DD-PBE0 on HSE06 geometries run on monoclinic HfO2 (P21/c), interstitial O next to interstitial O, charge -1, spin 1/2, about C1 symmetry, nucleus: O with 2 O at 2.01 to 2.27 Å and 3 Hf at 2.09 to 2.36 Å, part of the defect and with the most spin (remark: this charge is never the stable one) finished: ¹⁷O isotropic hyperfine coupling constant = -54.5 MHz, ¹⁷O dipolar hyperfine coupling T (A∥ = a_iso + 2T) = -92.5 MHz, eQV_zz/h at the ¹⁷O nucleus = -7.97 MHz, net spin within the atom's Voronoi cell = 0.560 electrons
scalar-relativistic r2SCAN run on neutral He atom interacting with a neutral Pt atom in vacuum, lowest state found, referenced to the free atoms (remark: not checked against measurements; lacks spin-orbit coupling, which matters here) finished: potential energy of interaction with the atoms 2 Å apart = 0.284 eV, potential energy of interaction with the atoms 2.2 Å apart = 0.165 eV, potential energy of interaction with the atoms 2.4 Å apart = 0.101 eV, potential energy of interaction with the atoms 2.6 Å apart = 0.064 eV
HSE06 on r2SCAN geometries run on amorphous InGaZnO4 of low density (5.24 g/cm³), In atom (bonded to 5 O at 2.05 to 2.19 Å), defect-free, quenched sample 4 (remark: such values missed their lab check, which had only other elements; a learned potential made the glass) finished: indium-115 quadrupolar coupling C_Q = 174 MHz
RPBE on r2SCAN+rVV10 geometries run on 1T-PtSe2 monolayer, free-standing, with adjacent upper-face and lower-face Se vacancies at minimum separation and one Mo atom (remark: the same calculation in r2SCAN+rVV10 missed its lab check; a lower state that displaces an atom of the sheet isn't counted) finished: binding energy at the global-minimum site with respect to the free atom, positive if bound = 3.59 eV, energy relative to an adatom on the pristine sheet at its deepest site = -2.43 eV
DFT (r2SCAN) run on C (carbon) (Fd-3m), [100] tensile test at a constant confining pressure of 8 GPa, other stresses relaxed, stress and strain measured from the hydrostatically compressed state finished: effective elastic modulus of the slowest sound wave at tensile strain ε = 32.5% = -1.2 GPa
PBE0-D3(BJ)//ωB97X-D3(BJ) run on gas-phase reaction Zr(N(CH3)2)4 + cyclo[CH2SiH2CH2SiH2] → Zr(CH2SiH2CH2SiH2N(CH3)2)(N(CH3)2)3, second reactant: a molecular model of a carbosilane ring of two Si; surface modeled: a low-k organosilicate (remark: not checked against measurements; another of the model's groups binds in the highest saddle, which may lie too low) finished: activation enthalpy ΔH‡ at 298 K for the singlet pathway from isolated reactants = 22.8 kJ mol⁻¹
rev-vdW-DF2 run on substitutional Ge at the Co site 3.0 Å below the Co/Si-terminated CoSi(100) surface (remark: metastable, as a structure with a displaced host atom lies over 1 eV lower) finished: perpendicular height of germanium measured from the outermost atoms of the clean surface = -2.74 Å, off-site relaxation distance of germanium = 0.34 Å, nearest Ge–Co separation = 2.41 Å, nearest Ge–Si separation = 2.50 Å, Ge Bader charge = 0.09 e, maximum relaxation distance of any host atom = 0.53 Å
HSE06 on r2SCAN geometries run on single Ga impurity atom in fluorosilicate glass (FSG) (SiOF) with 7% F, total cell charge 0, mean over cells of the lowest-energy site (remark: not checked against measurements; the glass is a bond-switching model) finished: dissolution energy with respect to a free Ga atom = 0.00 eV
transition-state theory on rev-vdW-DF2//r2SCAN+rVV10 run on bare Mo(110) surface, ethanol adsorbed, 10 Pa gas pressure, 1.12 nm² cell (remark: this method missed its lab check on desorption) finished: log10 θ_eq of the intact molecule at 250 °C, neglecting reactions = -4.2
hybrid DFT (HSE06) run on sapphire (alumina), Zn_Al, charge +1, spin 1, about C3 symmetry, nucleus: Al with 6 O at 1.84 to 1.96 Å, 1.9 Å from the atom with the most spin, mean of 3 alike (remark: the isotropic part lacks core polarization) finished: isotropic hyperfine parameter a for ²⁷Al = -7.07 MHz, ²⁷Al dipolar hyperfine coupling b (A_∥ = a_iso + 2b) = 0.30 MHz
scalar-relativistic CCSD(T) run on neutral Sr atom interacting with a neutral Ba atom in vacuum, lowest state found, referenced to the free atoms (remark: not checked against measurements) finished: potential energy of interaction with the atoms 3.25 Å apart = 1.225 eV, potential energy of interaction with the atoms 3.5 Å apart = 0.834 eV
ωB97M-V//ωB97X-D3(BJ) run on removal of one hydrogen atom from an isolated ScH2(OH) molecule to leave ScH(OH) (remark: not checked against measurements) finished: bond cleavage energy at 0 K = 3.09 eV
scalar-relativistic PBE0 run on neutral As atom interacting with a neutral Cs atom in vacuum, lowest state found, referenced to the free atoms (remark: not checked against measurements) finished: potential energy of interaction with the atoms 1.3 Å apart = 68.29 eV, potential energy of interaction with the atoms 1.4 Å apart = 46.70 eV, potential energy of interaction with the atoms 1.5 Å apart = 31.72 eV, potential energy of interaction with the atoms 1.6 Å apart = 21.38 eV, potential energy of interaction with the atoms 1.8 Å apart = 9.430 eV, potential energy of interaction with the atoms 2 Å apart = 3.929 eV
HSE06//r2SCAN+rVV10 run on Ge(100)-p(2×2) + 6.3 Cl/nm², adsorbed on the bare buckled-dimer surface, reaction Cl(g) → Cl(surface), 1.28 nm^2 surface supercell (remark: r2SCAN+rVV10 missed its lab check on metals) finished: cumulative average reaction energy up to this coverage, starting from zero = -3.35 eV
r2SCAN+rVV10 run on metal-ferroelectric-metal stack of (111)-oriented Pca2_1 ZrO2 and W(111) electrodes at zero bias, body-centred cubic W strained onto a film of 6 cation planes, atomically abrupt contacts, single-domain state, zero of polarisation at cubic fluorite (remark: not checked against measurements; the electrode is strained by up to 7.2%) finished: P_z(film center)/P_z(bulk) = 110 %
HSE06 (partly with r2SCAN force constants) + T-matrix and Boltzmann transport run on zinc-blende indium arsenide (F-43m), Fe_In, charge-neutral, N↑ − N↓ = 5 (remark: the same calculation in r2SCAN missed its lab check; leaves out scattering by the defect's spin or reorientation) finished: κ_ph (T = 300 K, n_def = 1 × 10¹⁷ cm⁻³) = 27.2 W/m-K, lattice thermal conductivity at 300 K for a defect concentration of 1 × 10¹⁸ cm⁻³ = 27.2 W/m-K, κ_ph (T = 300 K, n_def = 1 × 10¹⁹ cm⁻³) = 26.3 W/m-K, lattice thermal conductivity κ_L (300 K, 1e20 defects/cm³) = 20.8 W/m-K, κ_ph (T = 300 K, n_def = 1 × 10²¹ cm⁻³) = 10.0 W/m-K
HSE06 on r2SCAN+rVV10 geometries run on vacuum-separated ZrO2 (-111) slab containing 3 cation layers and constructed from the monoclinic structure (space group P21/c), surface oxygen replaced by fluorine (2 F per O), 4 O exchanged per side per 44 Å² (remark: not checked against measurements) finished: surface formation energy (mean of both faces, relative to the crystal and free HF and H2O at 0 K) = -1.06 J m-2, relative energy (references: monoclinic P21/c bulk, free HF and free H2O, 0 K) = -488.0 meV per cation, surface reaction energy for HF on the bare film, per O swapped for 2 F with H2O eliminated (negative if downhill) = -1.456 eV, vacuum-level difference ΔE_vac between the two sides (absolute value) = 0.00 eV, ΔIP vs. bare film (bulk VBM reference, mean of both surfaces) = 2.72 eV
RPBE on rescaled r2SCAN geometries run on Nb (niobium) (Im-3m), free-standing 1.32 nm diameter [100] nanowire, periodic cell containing 25 atoms (remark: functionals differ widely on its moments) finished: maximum atomic magnetic moment = 0.00 μB
hybrid DFT (HSE06) run on diamond cubic silicon (Fd-3m), Zr_i, charge +2, spin 1, about C3v symmetry, nucleus: Si with 4 Si at 2.34 to 2.46 Å and 1 Zr at 2.85 Å, 2.85 Å from the atom with the most spin, mean of 3 alike (remark: the isotropic part lacks core polarization) finished: isotropic part of the ²⁹Si hyperfine tensor = -5.10 MHz, axial spin-dipolar term b of the ²⁹Si A-tensor (A∥ = a_iso + 2b) = -6.70 MHz
ωB97X-D3(BJ) run on gaseous BF3(OH2), name: aquatrifluoroboron finished: max. bond angle F-B-O = 102 deg
B2GP-PLYP-D3(BJ)//ωB97X-D3(BJ) run on gas-phase dissociative electron attachment e⁻ + RhCp(NH3) → RhCp⁻ + NH3 (remark: not checked against measurements) finished: thermodynamic threshold energy at 0 K = 0.48 eV
DFT-PBEsol run on InP (indium phosphide) (F-43m), under uniaxial compression along [100], all other stress components relaxed (remark: not checked against measurements) finished: theoretical compressive strength at the first true-stress peak = 5.82 GPa, compressive strain (L_0 − L)/L_0 at the stress peak = 22 %
RPBE on rescaled r2SCAN geometries run on NiSi (nickel monosilicide) (Pnma), free-standing 1.84 nm thick (010) film, 11 ML, T = 300 K, I ∥ [001] (remark: not checked against measurements) finished: ballistic conductance per unit width for a Fermi level shift of -0.2 eV = 9.51 G₀/nm, ballistic conductance per unit width for a Fermi level shift of -0.1 eV = 9.53 G₀/nm, ballistic conductance per unit width for a Fermi level shift of +0.1 eV = 9.31 G₀/nm, ballistic conductance per unit width for a Fermi level shift of +0.2 eV = 9.40 G₀/nm
PBEsol ΔSCF on r2SCAN+rVV10 geometries run on bare Ir(111), C atom (in C14H17Ru; bonded to 2 H and C, and to Ir of the surface) of the adsorbed product of the step Ru(EtCp)2 → C14H17Ru* + H* (Ru(EtCp)2 dissociates at a C-H bond of an ethyl's CH3), coverage 0.98 per nm² (remark: not checked against measurements; the product may have lower forms) finished: core-level C 1s binding-energy shift (relative to C bonded to 2 H and 2 C in gaseous Ru(EtCp)2, after adding the adsorbate-free surface's work function) = -1.57 eV